BaPdSiGe2 in I4mm, (100) surface, 9.0 Å film
functional: MACE-MPA-0 (machine-learned potential)
specific surface energy: 0.6 J m-2

AlPSe₃ in R3
functional: rVV10
E_form: -0.4 eV per atom

InGaSe₃ in Cc
functional: DFT (PBEsol)
harmonic average of the effective mass of holes over crystal directions: 0.245 mₑ
polycrystalline shear modulus in the Voigt-Reuss-Hill approximation: 16.15 GPa
modulus of elasticity (Hill average): 40.89 GPa
νH: 0.266
polycrystalline longitudinal sound velocity: 3.095 km s⁻¹
vt (polycrystal): 1.747 km s⁻¹

La₃CuAl₃Si₂ in P6̄2m
functional: r2SCAN meta-GGA
volume: 22 Å3/atom